Computed values

The (101) facet of tetrataenite (FeNi) (16.5 Å film) was studied in PBE, where its γ_surf equals 2.14 J/m^2.
MoTiCS (P-6m2, no. 187) was studied in PBE, where its lattice constant a equals 3.213 angstrom, its lattice parameter c equals 11.36 angstrom, its density ρ equals 6.144 g/cm3, its average nearest-neighbour interatomic distance equals 2.246 angstrom and its minimum nearest-neighbour distance equals 2.136 angstrom.
Within PBEsol, a substitutional bismuth impurity at the tin site (Bi_Sn) in SnGe2O6 (C2, no. 5) (1 in 4) is found to have a total magnetization of the cell of 1 μB and a maximum local spin moment of 0.172 μB.
A neutral molybdenum vacancy (V_Mo) (site 2 of 2) in Mo2W2S5Se3 (P3m1, no. 156) (36-atom cell, from the pure elements) was studied in PET-OMat-S+D3(BJ) (machine-learned potential), where its formation energy E_f equals 5.36 eV.
Within PBEsol, the (11-20) facet of titanium arsenide (TiAs) (P63/mmc, no. 194) (7.2 Å film) is found to have an electron work function of 4.41 eV.
A neutral strontium vacancy (V_Sr) (6-fold site) in palmierite-type Sr3P2O8 (52-atom cell, from the pure elements) was studied in PBEsol, where its formation energy E_f equals 10.58 eV.
Experiment gives bulk Cu3Au (Pm-3m) a band gap of 0 eV (a metal, no gap). Within PBE, the (111) facet of auricupride (Cu3Au) (6.5 Å film) is found to have a calculated electronic band gap of 0.00 eV.
The (010) facet of GeSi2N4 (P21/m, no. 11) (4.4 Å film) was studied in PBE, where its valence band maximum below the vacuum level equals 5.75 eV.
Within PBEsol, a 2D form of Hf3SeS5 (remark: doubtful: the cell and its end members may not have kept one structure) is found to have a mixing energy relative to isostructural HfS2 and HfSe2 sheets of -1.299 meV/atom.
A neutral boron vacancy (V_B) (next to 3 N) in B6PN5 (P31m, no. 157) (36-atom cell, from the pure elements) was studied in r2SCAN+rVV10, where its formation energy E_f equals 3.94 eV.
The (100) facet of t-hafnia (7.1 Å film) was studied in PBEsol, where its valence band maximum below the vacuum level equals 5.82 eV.
A (0001) film of VSi2 (about 8 Å thick, with Cr for the outermost V) was studied in LDA, where its electron work function equals 4.70 eV.
Ge2Sn3SiN8 (C2) was studied in PBEsol, where its V/N equals 12.7 Å³ per atom.
The (11-20) surface of InGaPAs (R3m) (8.1 Å film) was studied in HSE06, where its calculated electronic band gap equals 1.86 eV.
Within MACE-MPA-0 (machine-learned potential), ZnMg3S4 (P-43m, no. 215) is found to have a heat of formation of -1.26 eV per atom.
Within PBE, a neutral tungsten vacancy (V_W) (site 1 of 2) in Mo2W2TaN5 (P3m1, no. 156) (40-atom cell, from the pure elements) is found to have a formation energy E_f of -1.67 eV.
A neutral H interstitial in InGaS2 (P-6m2) (32-atom cell) was studied in PBE+D3(BJ) (remark: doubtful), where its calculated width of the largest electronic gap close to E_F equals 0.709 eV.
Sn4Sb2BrCl (P2/m, no. 10) was studied in PBE0 (remark: doubtful: it includes the strain energy of another functional's geometry), where its mixing energy relative to Sn2SbCl and Sn2SbBr in the R-3m structure equals 2.117 meV/atom.
Al4Li5 (P-3m1, no. 164) was studied in SevenNet-0 (machine-learned potential), where its V/N equals 16.1 Å³ per atom.
GaIn2AsP2 (Cc, no. 9) was studied in PBEsol, where its heat of formation equals -0.25 eV per atom.
Within PBEsol, a (001) thin film of thorium digermanide (ThGe2) (about 10 Å thick, with Zr for the outermost Th) is found to have an average nearest-neighbour interatomic distance of 2.695 angstrom, a separation of the outermost nuclei along the surface normal of 8.045 angstrom and a substituent–host nearest-neighbor distance in the film of 2.771 angstrom.
A (100) thin film of zirconium titanate (ZrTiO4) (about 8 Å thick, with S for the outermost O) was studied in HSE06, where its calculated lowest direct bandgap equals 4.194 eV.
Within AM05, the (11-20) facet of Al2InSb3 (P3m1, no. 156) (6.7 Å film) (remark: doubtful: it includes the strain energy of another functional's geometry) is found to have a γ_surf of 0.53 J/m^2.
A neutral phosphorus vacancy (V_P) in cubic gallium(III) phosphide (32-atom cell) was studied in PBE, where its avg. 1NN radial relaxation around the defect (+ outward, − inward) equals -0.162 angstrom and its maximum atomic displacement in the host lattice equals 0.162 angstrom.
A (111) thin film of Cd3Mg (about 10 Å thick, with In for the outermost Cd) was studied in PBEsol (remark: doubtful), where its electron work function equals 3.92 eV.
HInO2 (Pmn21, no. 31) was studied in SevenNet-l3i5 (machine-learned potential), where its heat of formation equals -1.39 eV per atom.
In experiments on TiO2 (P21/c), the density is 4.72 g/cm³ (akaogiite). Within PBEsol, baddeleyite titania is found to have a lattice constant a of 4.780 angstrom, a b-axis length of 4.861 angstrom, a lattice parameter c of 5.002 angstrom, a density ρ of 4.635 g/cm3, an average nearest-neighbour interatomic distance of 1.909 angstrom and a lattice parameter β (conventional cell) of 100.1 °.
A 2D form of Pt2SSe3 (P2/m, no. 10) (2 layers) was studied in r2SCAN+D3(BJ), where its valence band maximum below the vacuum level equals 5.35 eV.
Within PBE, ZnHgTe2 (P3m1, no. 156) is found to have a lattice constant a of 4.536 angstrom and a lattice parameter c of 22.33 angstrom.
Within r²SCAN, CSi5 (P3m1, no. 156) is found to have a density of states within about 0.4 eV of the Fermi energy of 0.080 states/eV per atom.
Within PBE+D3(BJ), TaYBr5Cl3 (P1, no. 1) (remark: doubtful) is found to have a harmonic mean of the directional hole effective masses of 1.732 m_e.
Within LDA, Mg8Si3Ge (Pm-3m, no. 221) is found to have a speed of sound (shear waves, polycrystal) of 4.587 km s⁻¹ and a θ_D from elastic constants of 546.0 K.